Calculated properties

Q: What does HSE06 hybrid DFT give for a near-interface N dangling bond with two Si back bonds for Si3N4 on polar-oriented Al0.25Ga0.75N (5.5 Å into the amorphous Si3N4 from interface 1, the metal face, (0001), of Al0.25Ga0.75N against Si3N4, total charge 0, reaction: N• + H2 → N-H + H) (remark: one path at one site in one model; an end point may not be fully relaxed; more than one step, with one saddle converged; not checked against measurements)?
A: The ΔETS vs. DB⁰ + H2(g) is 1.18 eV.